Simulation summary

Formula; Case; Theory; Remark; Bader charge of Sb in the second subsurface layer [e]
clean InN(10-10) surface; neutral Sb atom on N's site, 1.61 nm² slab cell; r²SCAN+rVV10; includes a rearrangement of the surface; -0.78